Computed values

Within HSE06 ΔSCF on r²SCAN+rVV10 geometries, a surface Hf atom (bonded to 4 O and 2 F, and to Cl of the adsorbate; 1.1 Å below the adsorbate-free surface's top heavy atom) beside intact adsorbed ZrCl4 on fluorinated monoclinic HfO2(001) surface with 7.6 bridging F atoms per nm² (surface coverage 0.95 nm⁻²) (remark: its lab check passed, but had no case like this; one of several forms of this termination; the surface is metastable, as it has a lower form; less sure for a transition metal in a compound) is found to have a Hf 4f7/2 core-level shift with respect to the substrate line of 0.47 eV.